Computed values

| Formula | System | Theory | Remark | Result |
|---|---|---|---|---|
| interstitial O2 molecule in InGaZnO4 (amorphous, 270 K/ps cooling) | charge 0, as a triplet O2 molecule, with O bonded to no metal, and O bonded to no metal | r²SCAN | a learned potential made the glass | O-O bond length 1.208 Å; highest harmonic wavenumber of the defect's atoms, with the host held 1558 cm-1; mean Bader charge of that O -0.05 e |
| Ru(0001), with a quarter layer of O in hcp hollows (2×2) | C atom (bonded to 3 H and N; one of 2 alike) of intact adsorbed 1,3-dimethylimidazol-2-ylidene, coverage 0.99 per nm² | RPBE ΔSCF on r²SCAN+rVV10 geometries | not checked against measurements; a bond of the surface opens | core-level C 1s binding-energy shift (relative to C bonded to 3 H and N in gaseous IMe, after adding the adsorbate-free surface's work function) -0.47 eV |
| dissociative ionization of gas-phase CHFClBr by electron impact to give CHFCl⁺ + Br + 2e⁻ | - | ωB97M-V//ωB97X-D3(BJ) | - | thermochemical threshold energy at 0 K 11.03 eV |
| solution-phase ionization [VO2Cl2]⁻ + H2O ⇄ [VO2Cl2(OH)]²⁻ + H⁺ (solvent: water) | - | ωB97M-V/SMD//B3LYP-D4 with no outer waters and a literature proton hydration energy | this method missed its lab check; the method's mean absolute error on like measurements is 4.1 log units | pKa at 25 °C 10.6; standard Gibbs energy of reaction at 25 °C 60.6 kJ/mol |